1. Cu1 Pb3 Y5 [#193]: r2SCAN+rVV10 net spin moment 0.0 μ_B/atom
2. Ca7PbPt24O48 [Cmmm]: DFT (r2SCAN) net spin moment 0.0 μ_B/atom
3. In3 O2 Y7 [#139]: r2SCAN+rVV10 net spin moment 0.0 μ_B/atom
4. Au2TlBi2 [I4/mmm]: DFT (r2SCAN) net spin moment 0.0 μ_B/atom
5. SiCH4Br [#61]: hybrid DFT (HSE06) net spin moment 0.0 μ_B/atom
6. Mo2CuP [C2/m]: DFT (r2SCAN) net spin moment 0.0 μ_B/atom
7. Ga15 Ir24 La8 Mn1 [#35]: DFT (r2SCAN) (remark: the magnetic order is undecided) net spin moment 0.1 μ_B/atom
8. pyrochlore Cd2Ta2O7: DFT (r2SCAN) net spin moment 0.0 μ_B/atom
9. Zn2SiSe4 [I-4]: DFT (r2SCAN) net spin moment 0.0 μ_B/atom
10. N4 Zr5 [#164]: DFT (r2SCAN) net spin moment 0.0 μ_B/atom
11. Mg4NiIn8Sn3As16 [I-4m2]: r2SCAN+rVV10 net spin moment 0.0 μ_B/atom
12. Si-III: DFT (r2SCAN) net spin moment 0.0 μ_B/atom
13. Au1 Bi2 Nd1 O4 [#123]: DFT (r2SCAN) (remark: 4f moments left out) net spin moment 0.0 μ_B/atom
14. Ge4 Ir1 Ni3 Y2 [#99]: DFT (r2SCAN) net spin moment 0.0 μ_B/atom
15. H2 N1 Ti8 [#164]: DFT (r2SCAN) (remark: the magnetic order is undecided) net spin moment 0.1 μ_B/atom
16. Al1 Cu8 Ga7 O16 [#1]: DFT (r2SCAN) net spin moment 0.0 μ_B/atom
17. Ga2 Ge1 O6 Zn1 [#146]: DFT (r2SCAN) net spin moment 0.0 μ_B/atom
18. Ce1 Ni1 [#63]: r2SCAN+rVV10 (remark: the magnetic order is undecided) net spin moment 0.4 μ_B/atom
19. Mg5 Se2 Te3 [#119]: DFT (r2SCAN) net spin moment 0.0 μ_B/atom
20. N2 Na1 Nb1 [#166]: DFT (r2SCAN) net spin moment 0.0 μ_B/atom
21. Au5Cd8 [I-43m]: DFT (r2SCAN) net spin moment 0.0 μ_B/atom
22. Cd1 Hg2 Se1 Te2 [#36]: HSE06+D3 net spin moment 0.0 μ_B/atom
23. In15 Sc1 Se16 Te8 [#8]: HSEsol net spin moment 0.0 μ_B/atom
24. Pd4 Sb1 Si1 [#62]: DFT (r2SCAN) net spin moment 0.0 μ_B/atom